Computed values

- ordered InP0.5Sb0.5, thin film exposing the (11-20) face, ≈8-Å-thick layer, indices in the ordered crystal's lattice basis: PBEsol density of states within about 0.2 eV of the Fermi level 0.386 states/eV per atom
- Mo2N (R-3m), (10-11) surface, 12.3 Å film: PBEsol density of states within about 0.2 eV of the Fermi level 0.625 states/eV per atom